Computed values

ωB97X-D3(BJ) run on gaseous WCl4(OiPr)2⁻, doublet, anion of: tetrachlorodiisopropoxotungsten finished: minimum W–Cl distance between central atom and ligand = 2.359 Å, largest W–Cl separation between centre and ligand = 2.435 Å, distance from the tungsten centre to a ligand oxygen atom = 1.840 Å, smallest angle between two W–Cl bonds at the same W atom = 89 degrees, largest Cl–W–Cl bond angle = 179 degrees, smallest chlorine–tungsten–oxygen angle = 85 degrees